{"compound": "GeSiBi2Cl2", "space_group": "Pmm2", "method": "r2SCAN+rVV10", "remark": "doubtful", "density of states within about 0.2 eV of the Fermi energy [states/eV per atom]": 0.298}
{"compound": "cubic SrTiO3", "space_group": "Pm-3m", "method": "PBE", "E_form [eV per atom]": -3.16, "measured": "formation enthalpy -1680.7 kJ/mol (298 K)"}